Crystal	Space group	System	Theory	Remark	Result	experiment
Ru4FeAl3	P4/mmm	uniaxial [001] strain of -2.25%, laterally clamped	DFT (PBEsol)	-	density of states within about 0.4 eV of the Fermi level 0.643 states/eV per atom; largest spin moment on one atom 2.399 μB; energy relative to the unstrained cell 7.920 meV/atom; uniaxial stress, positive in tension -8.774 GPa	-
In8P7Sb	P-4m2	on the lattice of In8As7Sb	PET-OMAD-S (machine-learned potential)	-	bulk modulus 38 GPa	-
Sc2MnCdC	P4/mmm	-	PBEsol+SOC	-	net magnetic moment 0.00 μB/atom	-
Ca4Cu8SiGeAs6	I-42m	-	r2SCAN+SOC	-	density of states within about 0.4 eV of the Fermi level 0.269 states/eV per atom	-
Ca2PtO4	Cmmm	at 3 GPa	r2SCAN meta-GGA	-	mean electron effective mass 1.22 m_e	-
SrAuSeF	P4/nmm	-	r2SCAN meta-GGA	-	hole mass (harmonic mean over directions) 0.570 m_e	-
Pb5CdSeTe5	P3m1	ε_biax = -1.6% in the (0001) plane	r2SCAN meta-GGA	-	mean electron effective mass 0.21 m_e	-
Ba2AlO4	I4/mmm	-	r2SCAN meta-GGA	-	volume 14.6 Å³/atom	-
BaCu2SiSe4	I222	uniaxial strain ε = +1.6% along [100]	SevenNet-0 (machine-learned potential)	-	energy relative to the unstrained cell 1.052 meV/atom; uniaxial stress, positive in tension 0.842 GPa	-
Tl3AsS3	R3m	ε_biax = -0.8% in the (0001) plane	DFT (PBEsol)	doubtful	static dielectric constant 25.6	-
Ag6PNbS8	P-4m2	-	HSE06 hybrid DFT	-	computed smallest direct gap 2.696 eV	-
HfMoSe3Te	P3m1	-	rVV10	-	computed band gap 0.00 eV	-
Ta6NbWC4N4	Fmm2	-	PET-OMat-S (machine-learned potential)	-	volume 11.1 Å³/atom	-
A15 V3Al	-	ε_biax = +1% in the (001) plane	DFT (PBEsol)	doubtful	energy relative to the unstrained cell -3.413 meV/atom	-
Ga4SbAs3	Pm	-	SCAN	-	computed band gap 0.00 eV	GaAs0.75Sb0.25 (alloy, F-43m): band gap 1.08 eV (film, 300 K, photoemission)
AlNbF8	Amm2	-	GW (G0W0@HSE06)	-	computed smallest direct gap 9.997 eV	-
AgCu3	P4/nmm	-	rSCAN	doubtful: it includes the strain energy of another functional's geometry	formation energy 0.05 eV/atom	-
PbHfSiO5	C2/c	ε_biax = +0.75% in the (100) plane	DFT (PBEsol)	-	hole mass (harmonic mean over directions) 1.282 m_e; energy relative to the unstrained cell 1.223 meV/atom; mean in-plane stress, positive in tension 2.225 GPa	-
Ti2SSeTe2	R3m	-	GAM	doubtful: it includes the strain energy of another functional's geometry	formation energy -0.44 eV/atom	-
Hf3Si3N8	R3	-	DFT (PBEsol)	-	volume 11.5 Å³/atom	-
CsNa2TaSe4	I-42m	-	PET-MAD-S 1.6+D3(BJ) (machine-learned potential)	without LO-TO splitting	highest zone-center phonon frequency 277 cm-1	-
TiRuRhAl	F-43m	-	DFT-LDA	without LO-TO splitting	highest zone-center phonon frequency 335 cm-1	-
NbRu2Ni	P4/mmm	ε_biax = -1.2% in the (100) plane	OFR2	-	density of states within about 0.2 eV of the Fermi level 0.824 states/eV per atom; mean Fermi velocity 4.287 10⁵ m/s	-
AuAg2S2	C2/m	-	PET-OMat-S (machine-learned potential)	doubtful: it relaxed to a cell whose proportions differ from the given one's by over 8%	lowest optical phonon at the zone centre (negative if imaginary) 24.29 cm⁻¹	-